First-principles data

Task: estimate the rev-vdW-DF2 result for C26H10F4S4 (space group P21/c).
Answer: me* 4.74 mₑ

Task: estimate the HSE result for LiYbSe₂ (space group R3̄m).
Answer: atomic volume 22.1 Å³ per atom

Task: estimate the HSEsol result for C₄H₁₀Br₂CuN₁₀ (space group P1̄).
Answer: net magnetization 0.04 μ_B/atom

Q: What does optB88-vdW give for CuZnGa₂ (space group Cmcm) (under biaxial strain of -3% in the (010) plane, other dimensions fixed)?
A: The N(E) within ~0.2 eV of EF is 0.241 states/eV per atom.